First-principles data

When MnIr6Ga5 [Cmmm] is calculated with r²SCAN, the formation energy is -0.48 eV per atom.
We ran r²SCAN on Zn₄Co₂Ho₃ [C2/m, #12] and found that its mean spins with what they induce (Co) is 0.91 μB.
We ran r²SCAN on PbLi₄GeO₆ [C2, #5] and found that its electrons per atom (filled shells, Pb 6s) is 0.9, its band centre from the valence band top (filled shells, Pb 6s) is -6.87 eV, its electrons per atom (filled shells, Pb 6p) is 0.9, its band centre from the valence band top (filled shells, Pb 6p) is -3.34 eV, its electrons per atom (filled shells, Ge 4s) is 0.6 and its band centre from the valence band top (filled shells, Ge 4s) is -6.70 eV.
When Rh₂CaBaN₂ [P4̄m2, #115] is calculated with r²SCAN, the electrons per atom (filled shells, Ba 5p) is 6.0, the band centre from the Fermi level (filled shells, Ba 5p) is -13.02 eV, the electrons per atom (filled shells, Rh 4d) is 8.0, the band centre from the Fermi level (filled shells, Rh 4d) is -2.33 eV, the electrons per atom (filled shells, N 2p) is 4.2 and the band centre from the Fermi level (filled shells, N 2p) is -4.08 eV.
When ZnAuPt₄ [P4/mmm, #123] is calculated with r²SCAN, the formation energy is -0.19 eV per atom.
We ran r²SCAN on GaAu₃Sr₃ [C2/m, #12] and found that its electrons per atom (filled shells, Au 5d) is 9.8, its band centre from the Fermi level (filled shells, Au 5d) is -4.75 eV, its electrons per atom (filled shells, Ga 4s) is 1.6, its band centre from the Fermi level (filled shells, Ga 4s) is -6.03 eV, its electrons per atom (filled shells, Ga 4p) is 2.7 and its band centre from the Fermi level (filled shells, Ga 4p) is -2.47 eV.
We ran r2SCAN+rVV10 shifted to the HSE06 gap on Ba3GaSe4Cl [Pnma] and found that its refractive index at long wavelengths is 2.24, its electronic permittivity is 5.03, its refractive index at 589 nm is 2.35, its birefringence at long wavelengths is 0.055, its birefringence at 589 nm is 0.061 and its Abbe number is 16.
When C₅H₅CuIN₃O [C2/c, #15] is calculated with r2SCAN+rVV10, the mean Bader charge (Cu) is 0.46 e, the mean Bader charge (C) is 0.75 e, the mean Bader charge (O) is -1.25 e, the mean Bader charge (N) is -1.31 e, the mean Bader charge (H) is 0.27 e and the mean Bader charge (I) is -0.42 e.
When MnCoBi₂O₆ [C2/c, #15] is calculated with r2SCAN+U shifted to the HSE06 gap, the refractive index at 589 nm (along a) is 2.81, the refractive index at 589 nm (along b) is 2.89 and the refractive index at 589 nm (perpendicular to the ab plane) is 2.90.
We ran r²SCAN on Ba3LaAg4 [Pm] and found that its electrons per atom (filled shells, Ag 4d) is 9.9 and its band centre from the Fermi level (filled shells, Ag 4d) is -5.00 eV.
When CaBa₂B₁₈ [P4/mmm, #123] is calculated with r²SCAN, the electrons per atom (filled shells, Ba 5p) is 5.9, the band centre from the Fermi level (filled shells, Ba 5p) is -12.31 eV, the electrons per atom (filled shells, B 2p) is 2.5 and the band centre from the Fermi level (filled shells, B 2p) is -4.20 eV.
We ran r2SCAN shifted to the HSE06 gap on RbAs₂F₇ [P1, #1] and found that its refractive index at long wavelengths is 1.50, its electronic permittivity is 2.25, its refractive index at 589 nm is 1.51, its birefringence at long wavelengths is 0.074, its birefringence at 589 nm is 0.080 and its Abbe number is 50.